DFT results

## K2HgO2 (space group I4/mmm, tetragonal), substitutional aluminum impurity at the mercury site (Al_Hg), 1 out of 5
DFT-PBEsol results
net spin moment of the cell: 1 μB
largest spin moment on one atom: 0.076 μB

## LaYO3(001) surface (space group C2/m, monoclinic), 17.2 Å thin film
DFT (LDA) results
electron affinity: 1.75 eV

## CsPbBr3(100) surface (space group I4/mcm, tetragonal), 16.2 Å thin film
PBE+D3 results
electron affinity: 3.50 eV

## MgCuPI (space group Pmm2, orthorhombic)
LAK results
remark: doubtful
density of states within about 0.4 eV of the Fermi level: 0.371 states/eV per atom